| formula | system | functional | remark | donor ionization energy (1+/0) [eV] | acceptor level (0/1-) below E_c [eV] | donor level (1+/0) above E_v [eV] | acceptor ionization energy (0/1-) [eV] |
|---|---|---|---|---|---|---|---|
| N_O in low-density a-InGaZnO4 (5.53 g/cm³) | O site originally coordinated by two Ga at 1.81 and 1.90 Å and one In at 2.14 Å | DD-PBE0 | a learned potential made the glass; not checked against measurements, and a related check on crystals missed; a single hole may be bound too weakly; one site in one model | 1.87 | 1.00 | 1.77 | 2.64 |